Computed values

The (100) surface of GaAlN2 (Pca21) (10.9 Å film) was studied in r2SCAN, where its electron affinity χ equals 3.26 eV.